Simulation summary

## tin aluminum oxide (SnAl4O7) (Pmn21), Se_O (site 4 of 4), 1 in 28
PBEsol results
substitution energy: 4.88 eV

## ordered W0.6Mo0.4SSe (Cm)
r2SCAN+D3(BJ)-ATM results
formation energy: -0.85 eV/atom

## intermetallic FePd7 (Fm-3m)
r2SCAN results
density of states within about 0.4 eV of the Fermi level: 0.984 states/eV per atom
spin polarisation near the Fermi level: -50.03 %
largest spin moment on one atom: 3.633 μB

## ordered In0.6Al0.4P (100) surface (C2), 13.5 Å film
MS0 results
remark: doubtful: it includes the strain energy of another functional's geometry
surface energy: 1.63 J/m2

## Li2ZnGeO4 (Pmn21)
r2SCAN+rVV10 results
electron effective mass: 0.39 m_e

## indium aluminum fluoride (In2AlF6) (C2/m), (010) surface plane, 7.2 Å film
r2SCAN results
surface energy: 0.26 J/m2

## intermetallic Mo6PtNi (P4/mmm), Nb_Mo (next to 8 Mo and 4 Ni), 1 in 24
HSE06 results
substitution energy: -0.07 eV

## cesium thorium iodide (Cs2ThI6) (Fm-3m)
PBEsol results
electron effective mass: 0.94 m_e

## intermetallic Ba2CuGa3Al4 (P-4m2), neutral Vac_Ga (4-fold site), 30-atom cell
r2SCAN+rVV10 results
density of states within about 0.4 eV of the Fermi level: 0.374 states/eV per atom

## barium lanthanum selenide (BaLa2Se3) (P-3m1), neutral Vac_Se (next to 3 Ba and 3 La), 24-atom cell, from the pure elements
r2SCAN+D4 results
formation energy: 5.19 eV

## Ca3PBr2Cl (P4/mmm)
LDA results
shear modulus (Hill average): 29.06 GPa
Young's modulus (Hill average): 72.13 GPa
energy of mixing from Ca3PBr3 and Ca3PCl3 in the Pm-3m structure: 4.847 meV/atom
Poisson's ratio (Hill average): 0.241
longitudinal speed of sound in a polycrystal: 5.188 km/s
transverse speed of sound in a polycrystal: 3.030 km/s

## ordered GaP0.2As0.6Sb0.2 (11-20) surface (R3m), 8.1 Å film
r2SCAN+rVV10+SOC results
remark: doubtful: it includes the strain energy of another functional's geometry
surface energy: 0.76 J/m2

## Li4SO (P4/mmm)
WC results
remark: doubtful: it includes the strain energy of another functional's geometry
energy of mixing from Li2S and Li2O in the Fm-3m structure: 124.3 meV/atom

## Zn2AlNO2 (100) surface (Cmc21), 9.5 Å film
PBEsol results
surface energy: 0.88 J/m2

## B-V2O5 (C2/c), Pt substituting for V, 1 in 8
PBEsol results
net spin moment of the cell: 1 μB
largest spin moment on one atom: 0.234 μB

## cobalt germanide (CoGe2) (C2/m), (100) surface plane, 7.2 Å film
HSE06 results
density of states within about 0.2 eV of the Fermi level: 0.338 states/eV per atom

## Sc4SiPS2 (100) surface (I-4m2), 13.1 Å film
r2SCAN+rVV10 results
remark: doubtful: it includes the strain energy of another functional's geometry
surface energy: 0.94 J/m2

## AlN (F-43m), Ag substituting for Al, 1 in 27
r2SCAN results
net spin moment of the cell: 2 μB
largest spin moment on one atom: 0.344 μB

## Nb3W2Mo (P4mm), neutral Mo-on-Nb antisite (next to 4 Mo and 4 W), 24-atom cell
PBEsol results
density of states within about 0.4 eV of the Fermi level: 0.613 states/eV per atom

## Sc2GeO5 (C2/c), neutral Vac_Sc (site 3 of 3), 48-atom cell, from the pure elements
MACE-MPA-0 (machine-learned potential) results
formation energy: 12.76 eV

## A15 Nb3Ir, Zn_Ir, 1 in 8
PET-MAD-S 1.6 (machine-learned potential) results
substitution energy: 1.75 eV

## gallium manganese tungsten oxide (Ga2MnWO8) (Cmmm)
PBEsol results
formation energy: -1.92 eV/atom

## intermetallic Pd3Au8 (C2/m), neutral Au_i, 33-atom cell
HSE06 results
density of states within about 0.4 eV of the Fermi level: 0.236 states/eV per atom

## hafnium nitride (Hf2N) (Pnnm), (010) surface plane, 5.4 Å film
r2SCAN+D3(BJ)+SOC results
work function: 3.73 eV

## BaRhPdSb2 (P4/nmm), (100) surface, 4.7 Å film
r2SCAN results
surface energy: 0.62 J/m2

## hafnium palladium antimonide (HfPdSb) (Pnma), (010) surface plane, 4.4 Å film
BLYP results
density of states within about 0.2 eV of the Fermi level: 0.785 states/eV per atom

## ZrGeO4 (I41/a), Pt substituting for Zr, 1 in 4
HSE06 results
calculated widest gap near the Fermi level: 3.629 eV
calculated gap between filled and empty levels: 3.629 eV

## intermetallic Ta2WMn (110) surface (P4/mmm), 8.8 Å film
r2SCAN results
remark: doubtful: a missing or small moment may come from starting with too little spin, or none
surface energy: 3.10 J/m2

## Pb5SSe4 (I4/m)
LDA results
remark: doubtful: the gap is so narrow that the bands may be inverted
electron effective mass: 0.11 m_e

## hafnium molybdenum arsenide (HfMoAs) (P-62m)
r2SCAN results
lattice constant a: 7.088 Å
lattice constant c: 3.475 Å
density: 11.51 g/cm³
mean distance to the nearest neighbour: 2.637 Å
shortest distance between two atoms: 2.513 Å

## intermetallic Ca2PtZn3Ga4 (P-4m2), neutral Pt_Ga (site 2 of 3), 30-atom cell, from the pure elements
PET-OMat-S (machine-learned potential) results
formation energy: -0.85 eV

## intermetallic Ba2GaSn6 (Fm-3m), Si_Ga, 1 in 4
PBEsol results
substitution energy: 0.72 eV